Calculated properties

GeZr₂C₃ [P3m1, trigonal] by MACE-MPA-0 (machine-learned potential) → lowest optical phonon frequency at Γ (imaginary shown as negative) 14.67 cm⁻¹
ZrPtPd₂ intermetallic [P4/mmm, tetragonal] by DFT (PBEsol) → ΔEf -0.93 eV atom⁻¹
SnTiMoS5Se [Cm] by DFT (LDA) → electronic density of states near the Fermi level (within about 0.4 eV) 0.472 states/eV per atom
Lu₂NS [R3m, rhombohedral], in the unit cell of Sc₂NS by DFT (r2SCAN) → ρ(300 K) 26.8 uOhm cm